First-principles data

Crystal & Case & Functional & Remark & ¹¹⁵In nuclear quadrupole coupling constant (C_Q) [MHz] \\
\hline
low-density amorphous InGaZnO4 (5.53 g/cm³) & In atom (bonded to 5 O; 2.54 Å from the defect) at interstitial H (charge -1; as a hydroxyl; nearest metals Zn at 2.3 Å, In at 2.5 Å, In at 2.6 Å, In at 3.0 Å and Ga at 3.5 Å) & LAK on r2SCAN geometries & such values missed their lab check, which had only other elements; a learned potential made the glass; metals trap two of the electrons, and in HSE06 such forms are almost never as stable as charge +1; includes a lasting rearrangement of the glass & 209 \\